Simulation summary

## rhombohedral Nb3SnS8 (niobium tin sulfide) (No. 160)
GFN1-xTB (tight binding) results
remark: doubtful: it relaxed to a cell whose proportions differ from the given one's by over 8%
lowest zone-centre optic mode frequency (negative when imaginary): 77.22 cm-1

## PtAg2NiSi4 (Pm), on the lattice of PtPd2NiSi4
DFT (PBE) results
DOS near E_F (about ±0.2 eV): 0.378 states/eV per atom